Computed values

InGaZnO₄ in the amorphous phase, O atom (bonded to 1 In, 2 Ga and 1 Zn; 2.71 Å from the defect) at an O vacancy (charge 0; the missing O was bonded to 3 In and 1 Ga; nearest metals Ga at 1.8 Å, In at 2.0 Å, In at 2.3 Å, In at 2.6 Å and Ga at 3.6 Å)
functional: DFT-r2SCAN
remark: not checked against measurements; a learned potential made the glass; it may ionize in a larger cell; with the core hole its sign may differ
initial-state O 1s binding-energy shift (relative to its element's mean in the defect-free film): 0.78 eV
initial-state O 1s binding-energy shift (relative to the same atom without the defect): 0.24 eV